DFT results

Mo1 S1 Te1, freestanding sheet; PET-OMAD-S (machine-learned potential); average in-plane Young's modulus of the sheet: 106.3 N/m